{"formula": "CuMo3Se3", "sg": "No. 176", "xc": "r2SCAN", "magnetic moment [μB/atom]": 0.00}
{"formula": "SrPt3", "sg": "Pm-3m", "xc": "r2SCAN", "magnetic moment [μB/atom]": 0.00}
{"formula": "AgCa2SbSe4", "sg": "No. 65", "xc": "r2SCAN+rVV10", "magnetic moment [μB/atom]": 0.00}
{"formula": "CrI3", "sg": "No. 12", "xc": "r2SCAN+rVV10", "remark": "the magnetic order is undecided", "magnetic moment [μB/atom]": 0.75, "experiment": "CrI3 (hexagonal): saturation moment per atom 0.775 μB"}
{"formula": "NaPbFe2O6", "sg": "P1", "xc": "r2SCAN", "remark": "the magnetic order is undecided", "magnetic moment [μB/atom]": 0.00}
{"formula": "Ni3Zn2Si", "sg": "P-3m1", "xc": "r2SCAN", "magnetic moment [μB/atom]": 0.00}
{"formula": "BiSeBr", "sg": "Pnma", "xc": "HSE06+D3", "magnetic moment [μB/atom]": 0.00}
{"formula": "CsFeF3", "sg": "No. 15", "xc": "r2SCAN", "remark": "the magnetic order is undecided", "magnetic moment [μB/atom]": 0.80, "experiment": "CsFeF3 (6H, P63/mmc): saturation moment per atom 0.262 μB"}
{"formula": "Gd12Co4Cu3", "sg": "No. 71", "xc": "r2SCAN", "magnetic moment [μB/atom]": 4.65}
{"formula": "Fe2O(AsO4)", "sg": "No. 12", "xc": "r2SCAN", "magnetic moment [μB/atom]": 0.00}
{"formula": "Ti2Nb2S7", "sg": "No. 156", "xc": "r2SCAN", "remark": "the magnetic order is undecided", "magnetic moment [μB/atom]": 0.30}
{"formula": "MnAlSi", "sg": "No. 43", "xc": "r2SCAN", "magnetic moment [μB/atom]": 0.00}
{"formula": "CaCdSi2O4(OH)4", "sg": "No. 1", "xc": "r2SCAN+rVV10", "magnetic moment [μB/atom]": 0.00}
{"formula": "Ti2OS", "sg": "No. 194", "xc": "PBE", "magnetic moment [μB/atom]": 0.00}
{"formula": "NaRuTeO6", "sg": "No. 146", "xc": "r2SCAN", "magnetic moment [μB/atom]": 0.00}
{"formula": "Cs4Fe3F10", "sg": "No. 64", "xc": "r2SCAN+U", "magnetic moment [μB/atom]": 0.00}
{"formula": "LiBeN", "sg": "No. 160", "xc": "r2SCAN+rVV10", "magnetic moment [μB/atom]": 0.00}
{"formula": "RbLuSeBr2", "sg": "Pnma", "xc": "r2SCAN+rVV10", "magnetic moment [μB/atom]": 0.00}
{"formula": "LiBaIn2Cl5", "sg": "No. 111", "xc": "r2SCANh", "magnetic moment [μB/atom]": 0.00}
{"formula": "BeMnO2", "sg": "No. 122", "xc": "PBE+U", "magnetic moment [μB/atom]": 0.00}
{"formula": "Y2O2S", "sg": "No. 62", "xc": "r2SCAN", "magnetic moment [μB/atom]": 0.00}
{"formula": "alpha-MoSi2", "sg": "I4/mmm", "xc": "r2SCAN", "magnetic moment [μB/atom]": 0.00}
{"formula": "Ti4Ta5C8F2", "sg": "No. 156", "xc": "r2SCAN+rVV10", "magnetic moment [μB/atom]": 0.00}
{"formula": "HgNi2Te3", "sg": "No. 164", "xc": "r2SCAN+rVV10", "magnetic moment [μB/atom]": 0.00}
{"formula": "LiAl2SbO6", "sg": "No. 146", "xc": "r2SCAN", "magnetic moment [μB/atom]": 0.00}
{"formula": "KCoO2", "sg": "No. 164", "xc": "r2SCAN+U", "magnetic moment [μB/atom]": 0.00}
{"formula": "ZrTi2S6", "sg": "C2/m", "xc": "r2SCAN+rVV10", "magnetic moment [μB/atom]": 0.00}
{"formula": "AgBa2O2Cl2", "sg": "No. 139", "xc": "r2SCAN", "magnetic moment [μB/atom]": 0.00}
{"formula": "WNi3", "sg": "No. 59", "xc": "r2SCAN", "magnetic moment [μB/atom]": 0.00}
{"formula": "CeFeGe3", "sg": "No. 107", "xc": "r2SCAN", "magnetic moment [μB/atom]": 0.02}
{"formula": "LiLuMo2O8", "sg": "I-4", "xc": "r2SCAN", "magnetic moment [μB/atom]": 0.00}
{"formula": "LiScSiO4", "sg": "No. 12", "xc": "r2SCAN", "magnetic moment [μB/atom]": 0.00}